Task: estimate the DFT-HSE06 result for tetragonal americium oxychloride (space group P4/nmm).
Answer: max. atomic spin moment m_s 5.425 μB

Task: estimate the HISS result for monoclinic Sn2MnSe3S3 (space group Cm) (+1.5% biaxial strain in the (001) plane, other dimensions held).
Answer: max. atomic spin moment m_s 3.932 μB

Q: What does r²SCAN+rVV10 give for rhombohedral Mn6Te5S (space group R3) (-0.8% uniaxial strain along [11-20])?
A: The max. atomic spin moment m_s is 4.423 μB.

Task: estimate the DFT-HSE06 result for orthorhombic TiHf2VO8 (space group C222) (+1% biaxial strain in the (100) plane).
Answer: max. atomic spin moment m_s 0.877 μB

Q: What does DFT-r2SCAN give for cubic CdCoAl4O8 (space group F-43m)?
A: The max. atomic spin moment m_s is 2.558 μB.

Task: estimate the DFT-r2SCAN result for tetragonal Ba2SrRuS6 (space group I4/m) (at 4.5 GPa).
Answer: max. atomic spin moment m_s 0.000 μB

Q: What does HISS give for cubic perovskite BaNpO3?
A: The max. atomic spin moment m_s is 2.608 μB.

Task: estimate the DFT-HSE06 result for rhombohedral NiGeO3 (space group R-3) (R-3 order with 62% unlike pairs) (remark: not the ground state).
Answer: max. atomic spin moment m_s 1.734 μB and relative energy taking the R-3 atomic ordering with 25% unlike-species pairs as zero 166.6 meV/atom